DFT results

clean (0001) surface of ruthenium, reaction Ru(EtCp)2 → C14H17Ru* + H* (by C-H scission; Ru(EtCp)2 = bis(ethylcyclopentadienyl)ruthenium) at a full inhibitor layer of imidazole (bound by imidazole → C3H3N2* + ½ H2; 4.4 per nm²), less one molecule per cell,, A = 1.57 nm² per cell by r2SCAN+rVV10 → length of the reacting C–H bond in the transition-state structure 1.69 Å, length of the reacting H–Ru bond in the transition-state structure 1.74 Å, length of the reacting C–Ru bond in the transition-state structure 2.13 Å